Computed values

Compound  Symmetry  Method  Zn-site bond length averaged over the 4 nearest neighbours [Å]
Zn₆TeS₄Se  Cm, monoclinic  r2SCAN  2.410